Sc2Cu2Ge4O13 [#11] was studied in r²SCAN, where its energy of formation equals -2.1 eV per atom.